At the r²SCAN-D4//ωB97X-D3(BJ) level, dissociative electron attachment to gas-phase TaOBr₂ yielding TaOBr⁻ + Br (remark: not checked against measurements; includes a large, rough spin-orbit shift) shows a thermochemical threshold energy at 0 K of 2.88 eV.

At the B2GP-PLYP-D3(BJ)//ωB97X-D3(BJ) level, the gas-phase dissociative ionization e⁻ + MeOH → CH2OH + H⁺ + 2 e⁻ (parent molecule: methanol) (remark: this method's mean absolute error is over its lab check's limit) shows a thermochemical threshold energy at 0 K of 17.56 eV.

According to r²SCAN-D4//ωB97X-D3(BJ), the gas-phase dissociative electron attachment e⁻ + MoO2Cl2(py) → MoO2Cl(py)⁻ + Cl (py: pyridine) (remark: not checked against measurements) has a thermochemical threshold energy at 0 K of 1.59 eV.

At the PBE0-D3(BJ)//ωB97X-D3(BJ) level, electron-impact polar dissociation of RuCl gas to Cl⁻ + Ru⁺ (remark: not checked against measurements; an atom's spin-orbit lowering may be too small) shows a thermochemical threshold energy at 0 K of 7.49 eV.

According to r²SCAN-D4//ωB97X-D3(BJ), I⁻ formation from gaseous SI₂ by electron-induced ion-pair dissociation, leaving SI⁺ (remark: not checked against measurements) has a thermochemical threshold energy at 0 K of 7.42 eV.

According to B2GP-PLYP-D3(BJ)//ωB97X-D3(BJ), the gas-phase dissociative electron attachment e⁻ + Ru(allyl)Br(CO) → Ru(allyl)(CO) + Br⁻ (remark: not checked against measurements) has a thermochemical threshold energy at 0 K of 0.41 eV.

According to PBE0-D3(BJ)//ωB97X-D3(BJ), the gas-phase dissociative ionization e⁻ + RuMeCl2 → RuMeCl⁺ + Cl + 2 e⁻ (remark: not checked against measurements) has a thermochemical threshold energy at 0 K of 11.78 eV.

According to PBE0-D3(BJ)//ωB97X-D3(BJ), the gas-phase ion-pair formation e⁻ + AlMe2(NCO) → AlMe2⁺ + NCO⁻ + e⁻ (remark: not checked against measurements) has a thermochemical threshold energy at 0 K of 8.11 eV.

At the ωB97M-V//ωB97X-D3(BJ) level, the gas-phase dissociative ionization e⁻ + Si(NH2)(OMe)2 → Si(OMe)2 + NH2⁺ + 2 e⁻ (remark: not checked against measurements) shows a thermochemical threshold energy at 0 K of 13.40 eV.

At the CCSD(T)//ωB97X-D3(BJ) level, the gas-phase DEA channel SiH₂(thf) + e⁻ → H⁻ + SiH(thf) (thf: tetrahydrofuran) (remark: not checked against measurements) shows a thermochemical threshold energy at 0 K of 2.58 eV.

At the r²SCAN-D4//ωB97X-D3(BJ) level, the gas-phase dissociative electron attachment e⁻ + MoO(acac)2 → MoO(acac) + acac⁻ (acac: acetylacetonato) (remark: not checked against measurements; a ground state's spin is unsure) shows a thermochemical threshold energy at 0 K of 1.34 eV.

According to ωB97M-V//ωB97X-D3(BJ), the gas-phase dissociative ionization e⁻ + TiF → Ti + F⁺ + 2 e⁻ (remark: not checked against measurements; a ground state's spin is unsure) has a thermochemical threshold energy at 0 K of 23.17 eV.